Calculated properties

monoclinic HfO2 [P2_1/c], barium atom occupying a hafnium lattice site adjacent to copper in an interstitial position, charge +1, spin 1, about C1 symmetry, nucleus: Ba with 8 O at 2.38 to 3.25 Å, part of the defect, 3.16 Å from the atom with the most spin by r2SCAN on HSE06 geometries -> ¹³⁷Ba nuclear quadrupole coupling constant -128 MHz, net unpaired spin inside the atomic Voronoi polyhedron 0.025 electrons
Ru(CO)5 adsorbed on Ru(0001) precovered with 7.5 H per nm², 1.59 nm² cell by optB88-vdW//rev-vdW-DF2 (remark: the same calculation in rev-vdW-DF2 missed its lab check on clean surfaces; a ligand is bound by another atom than usual; it may split as it lands; an adsorbed state may be short-lived) -> coverage-induced change in adsorption energy from the clean surface (positive if weaker) 0.21 eV
3C-SiC [F-43m], Al on Si's site next to B on C's site, 3C polytype, charge -1, spin 1/2, about C3v symmetry, nucleus: Si with 3 C at 1.89 to 1.91 Å and 1 B at 1.91 Å, 1.91 Å from the atom with the most spin, mean of 3 alike by DD-PBE0 on HSE06 geometries (remark: the isotropic part lacks core polarization) -> isotropic hyperfine interaction with the ²⁹Si nucleus 18.1 MHz, ²⁹Si dipolar hyperfine coupling T (A∥ = a_iso + 2T) -1.67 MHz
In-Ga-Zn oxide (amorphous, 1:4:1 metal atomic ratio), Ga atom (bonded to 4 O; 2.58 Å from the defect) at an O vacancy holding two H (charge 0; as two H on metals; the missing O was bonded to 2 Ga and 1 Zn; nearest metals Ga at 1.8 Å, Ga at 2.4 Å, Zn at 2.6 Å, Ga at 3.0 Å and Ga at 3.6 Å) by HSE06 on r2SCAN geometries (remark: such values missed their lab check; a learned potential made the glass; includes a lasting rearrangement of the glass) -> C_Q (e²qQ/h) of ⁷¹Ga 18.9 MHz
one-layer MoS2 with 0.7 S atoms per nm² replaced by O, recoil ejection of MoO from the surface, kick along the outward normal to the group MoO as a whole with ligands that it shared with its neighbours, which has 5 Mo-S and 2 O-Mo bonds to the surface and whose Mo lies 1.63 Å below the highest atom, 1.40 nm² cell at 0 K, one trajectory after a recoil of 19.47 eV by r2SCAN molecular dynamics -> MoO center-of-mass kinetic energy along the surface normal at 9.29 fs 15.59 eV, MoO center-of-mass kinetic energy along the surface normal at 20.53 fs 8.74 eV, MoO center-of-mass kinetic energy along the surface normal at 34.41 fs 6.36 eV, MoO center-of-mass kinetic energy along the surface normal at 49.85 fs 6.22 eV, MoO center-of-mass kinetic energy along the surface normal at 65.53 fs 5.95 eV, MoO center-of-mass kinetic energy along the surface normal at 81.44 fs 5.31 eV
Ge, substitutional carbon adjacent to substitutional gallium, at the measured lattice, charge -1, C3v symmetry, local vibrational mode: the 2nd highest of 2 by PBEsol -> harmonic mode frequency ω (64-site supercell, Brillouin zone sampled at one point) 524 cm⁻¹
Ag, vacancy-assisted diffusion of substitutional molybdenum on silver sites, path: the lowest for long-range travel by PBEsol (remark: a rival form or path lies close; this method missed its lab check) -> volume of migration, defined as +∂Em/∂p 2.9 Å^3, lowest slope of migration energy vs. tensile biaxial strain in the (111) plane among hop orientations -40 meV/%, maximum ∂Em/∂ε_biax over orientations, (111) plane, tensile strain positive -9 meV/%, lowest (signed) strain coefficient of the migration energy among orientations, under uniaxial tension along [100] -68 meV/%, (∂Em/∂ε)_max over orientations, uniaxial stress along [100], tension positive 29 meV/%
reaction Ti(CH3NCH2)(N(CH3)2)* → Ti(N(CH3)2)* + CH3NCH2* on Al-terminated Al3Ti(110) precovered with 8.6 C per nm², 1.4 nm² cell by r2SCAN+rVV10//rev-vdW-DF2 (remark: the same calculation in rev-vdW-DF2 missed its lab check on clean surfaces' barriers; the layer has a lower arrangement that the search missed; the barrier may be too high, as the path starts above the reactants' lowest state; the surface itself rearranges; may include a further rebuilding of the surface) -> ETS(covered) − ETS(clean), both relative to the gas phase -1.50 eV
the gas-phase dissociative ionization e⁻ + La(SiMe3)Cl2 → LaCl2 + SiMe3⁺ + 2 e⁻ by CCSD(T)//ωB97X-D3(BJ) (remark: not checked against measurements) -> thermochemical threshold at 0 K 8.64 eV
amorphous GeSe2, one triplet O2 molecule, at one cell's lowest site, centred 3.42 Å from the nearest atom of the undisturbed glass, closest contact O to Se 3.30 Å by PBE0-D3(BJ) on r2SCAN+rVV10 geometries (remark: not checked against measurements; a learned potential made the glass; the search can miss sites where the gas takes an electron or reacts) -> solution energy (relative to the free gas, negative if bound) -0.19 eV
Si-O bond-breaking step in wet etching of low-k SiCOH (modeled by the Si(CH3)(OH)2-OSiH3 cluster) by HF in water, no further explicit waters, etchant at 1 mol/L, associative path by DLPNO-CCSD(T)/CBS//B3LYP-D4 plus ωB97M-V/SMD solvation (remark: this method missed its lab check; the change with temperature is unreliable) -> log10 of the pseudo-first-order Eyring rate constant per bond in s⁻¹ at 80 °C and 1 mol/L etchant -4.1
amorphous In-Ga oxide (In:Ga = 2:1), O atom (bonded to 1 In and 2 Ga; 3.43 Å from the defect) at an O vacancy (charge 0; the missing O was bonded to 2 In and 1 Ga; nearest metals Ga at 1.7 Å, In at 1.9 Å, In at 2.4 Å, In at 3.0 Å and Ga at 3.1 Å) by LAK on r2SCAN geometries (remark: such values missed their lab check; a learned potential made the glass) -> C_Q (e²qQ/h) of ¹⁷O 3.87 MHz
monoclinic ZrO2 [P21/c], C on O's site next to Mg on Zr's site, in its lowest form at each charge by HSE06 (remark: not checked against measurements) -> relaxation volume at charge +2, Fermi level at the top of the valence band 1.3 Å^3, V_rel (q = +2, EF = CBM) 0.1 Å^3, slope of defect formation energy vs. (001) biaxial tensile strain, charge state +2, Fermi level at VBM -6 meV/%, formation energy change per unit tensile strain under [100] uniaxial stress, q = +2, EF at the valence band maximum 5 meV/%
ZrO2:N,H in the polar Pca21 orthorhombic phase, 3.12% N and 3.12% H anion-site substitution, stress-free, Zr32O60N2H2 cell, uniform polarization reversal through the tetragonal structure by HSE06 on r2SCAN+rVV10 geometries (remark: not checked against measurements) -> polarization reversal barrier 35.8 meV per formula unit
GaF3(01-12) at its fivefold site, reaction Ga(N2H4)2* + 3 F* → Ga vacancy + GaF3(N2H4)2(g) at a top Ga atom (originally bonded to 5 F), 2.01 nm² cell by r2SCAN+rVV10 (remark: not checked against measurements; a state may be metastable) -> E_des of the etch product 6.15 eV
aqueous cleavage of the Si-O bond of Si(OH)3-OH by OH⁻ with N(CH3)4⁺, 3 further explicit waters, etchant at 1 mol/L, its parts already together, associative path by ωB97M-V/SMD//B3LYP-D4 (remark: this method missed its lab check; the change with temperature is unreliable) -> maximum Gibbs energy rise from the reactants or any minimum to a later transition state at 80 °C 50.1 kJ mol⁻¹, log10 k (Eyring, per bond, k in s⁻¹, 80 °C, 1 M preassociated etchant) 5.5
C [Fd-3m], substitutional aluminum adjacent to substitutional nitrogen, charge +1, spin 1/2, about Cs symmetry, nucleus: C with 4 C at 1.52 to 1.55 Å, 2.36 Å from the atom with the most spin, mean of 2 alike, the lower in isotropic coupling's size of 2 such by PBEsol on HSE06 geometries (remark: probably depends on the cell's size) -> ¹³C isotropic hyperfine parameter a_iso 4.83 MHz, ¹³C anisotropic hyperfine parameter b (A∥ = a + 2b) 2.61 MHz, net unpaired spin inside the atomic Voronoi polyhedron 0.018 electrons
adsorbate-free monoclinic WO3(001), reaction InMe3 → InMe2* + Me* (dissociative adsorption), 1.08 nm² cell by rev-vdW-DF2//r2SCAN+rVV10 (remark: r2SCAN+rVV10 missed its lab check on barriers; a higher saddle may lie on the way; a lower path may exist; the saddle covers only a later part of the step) -> Ea (relative to the path's starting point) 0.30 eV, energy of the transition state above the separated reactants -0.48 eV, effective energy barrier (largest climb from any state to any later state on the path) 0.30 eV
ZnSe (F-43m) with Br on 1.56% of the Se sites (3.4×10²⁰ cm⁻³), periodic array of neutral dopants, at the undoped r2SCAN lattice, no spin-orbit coupling by TASK on r2SCAN geometries (remark: not checked against measurements) -> free-electron density normalized to the dopant density (n/N_dop) 1
In-Ga-Zn oxide (amorphous, 5:1:6 metal atomic ratio), Zn atom (bonded to 4 O; 3.03 Å from the defect) at an O vacancy holding one H (charge -1; as H on metal; the missing O was bonded to 1 In, 1 Ga and 2 Zn; nearest metals Ga at 1.5 Å, Zn at 1.9 Å, In at 2.0 Å, Zn at 2.7 Å and Zn at 2.8 Å) by HSE06 on r2SCAN geometries (remark: such values missed their lab check; a learned potential made the glass; it may ionize in a larger cell; metals trap two of the electrons, and in HSE06 such forms are almost never as stable as charge +1) -> ⁶⁷Zn NQCC (C_Q) -20.8 MHz
amorphous Ga-Zn oxide (Ga:Zn = 1:1), Ga atom (bonded to 4 O; 3.88 Å from the defect) at an O vacancy (charge +2; the missing O was bonded to 2 Ga and 1 Zn; nearest metals Zn at 2.5 Å, Ga at 2.9 Å, Ga at 2.9 Å, Zn at 2.9 Å and Ga at 3.1 Å) by LAK on r2SCAN geometries (remark: such values missed their lab check; a learned potential made the glass; includes a lasting rearrangement of the glass) -> C_Q (e²qQ/h) of ⁷¹Ga -6.6 MHz
hydroxylated anatase TiO2(001), with 4.7 terminal OH per nm², reaction O-H* + TiCp(OMe)3 → O-Ti(C5H5)(OMe)2* + MeOH (first ligand exchange), 1.28 nm² cell by r2SCAN+rVV10 (remark: not checked against measurements) -> adsorption energy prior to reaction, negative for binding -1.40 eV, reaction energy ΔE, separated reactants → separated products -0.54 eV, reaction energy from separated reactants to separated products, best site found -0.98 eV, reaction energy excluding product desorption (separated reactants to adsorbed products) -1.01 eV, product desorption energy 0.47 eV
the reaction Al(C2H5)3Cl* + Cu* → Al(C2H5)2Cl* + Cu(C2H5)* on Al/Cu-terminated θ-CuAl2(101) by harmonic transition-state theory on r2SCAN+rVV10//rev-vdW-DF2 (remark: the same calculation in rev-vdW-DF2 missed its lab check on barriers; only an estimate, as no saddle converged) -> log₁₀(k1/s⁻¹), forward step, per site with θ = 1 for each adsorbed reactant, T = 200 °C 9.3, log₁₀(k1/s⁻¹), forward step, per site with θ = 1 for each adsorbed reactant, T = 300 °C 9.7, log₁₀(k1/s⁻¹), forward step, per site with θ = 1 for each adsorbed reactant, T = 400 °C 10.0, log10 of the reverse rate constant in s⁻¹ at 300 °C, per site at unit coverages 2.5
monoclinic CoGe by RPBE (remark: not checked against measurements) -> Sharvin conductance per unit area through the (111) plane 0.770 ×10¹⁵ S/m², mean ballistic G/A, averaged over all planes 0.605 ×10¹⁵ S/m²
WSi2 [I4/mmm], Sn migration by the interstitial mechanism by PBEsol on r2SCAN geometries (remark: not checked against measurements) -> in-plane migration barrier, (001) plane 2.72 eV
CH3CH(CH2)OH(a) → CH3C(CH2)OH(a) + H(a) on the W(110) facet by optB88-vdW//rev-vdW-DF2 (remark: not checked against measurements) -> ΔE of reaction with adsorbates at infinite separation -0.56 eV
ruthenium–ligand bond scission Ru(CH3C(O)CHC(CH2)O)* → Ru* + CH3C(O)CHC(CH2)O* on Al/Ru-terminated RuAl(110) by optB88-vdW//rev-vdW-DF2 (remark: this method puts whole depositions too far uphill) -> ΔE of reaction with adsorbates at infinite separation 0.21 eV
an O vacancy near the interface of Al2SiO5 on GaN(0001), 2.4 Å into the amorphous Al2SiO5 from interface 1, the Ga face, (0001), of GaN against Al2SiO5, total charge 0, reaction: Si-Si + H2 → Si-H + H-Si by r²SCAN (remark: one path at one site in one model; the reactants have a lower arrangement; only H's modes are counted; not checked against measurements) -> zero-point energy of the transition state minus that of the reactant state, with hydrogen -0.117 eV, zero-point energy of the transition state minus that of the reactant state, with deuterium -0.083 eV, ZPE correction to the reverse activation energy (H) -0.167 eV, zero-point correction to the reverse barrier with deuterium -0.118 eV, ZPE correction to the reaction energy (H) 0.050 eV, reaction ZPE change, products minus reactants, with D 0.036 eV
the Ti-terminated C49 TiSi2(010) / 7 atomic planes of Ta-terminated rock-salt TaN(111) / Ti-terminated C49 TiSi2(010) junction, listed from the bottom up, matched at 8:12:8 surface cells, strained by up to 2.9%, each crystal's close-packed rows turned from the last one's by 11° then 11° by PBEsol + Landauer transport (remark: the same calculation in r2SCAN missed its lab check on sharp joins of pure metals; an idealized interface; may not be converged) -> RA product 13.8 fΩ m², 1 − T̄ (T̄ = mean electron transmission probability) 76.2 %, area-normalised Landauer conductance, G/A 0.05535 ×10¹⁵ S/m²
an extra Sc atom in amorphous Si2N2O, charge +2, Fermi level at mid-gap, mean over cells' lowest sites by PBEsol on r2SCAN geometries (remark: not checked against measurements; a learned potential made the glass; charge or spin leaves the guest in some cells; the guest binds to a flaw of the glass in some cells; the glass settled further in some cells) -> formation energy in the Sc-rich limit (bulk Sc reference) -0.02 eV, solution energy (atomic Sc reference) -4.55 eV
amorphous In-Ga-Zn oxide (In:Ga:Zn = 2:1:3), In atom (bonded to 5 O at 2.02 to 2.31 Å), defect-free, quenched sample 7 by r2SCAN with semicore states (remark: such values missed their lab check, which had only other elements; a learned potential made the glass) -> ¹¹⁵In NQCC (C_Q) -333 MHz
Al-terminated NiAl(100) surface reaction Cp → cyclo[CCHCHCHCH] + H (all species adsorbed) by optB88-vdW//rev-vdW-DF2 (remark: not checked against measurements) -> ΔE of reaction with adsorbates at infinite separation 0.21 eV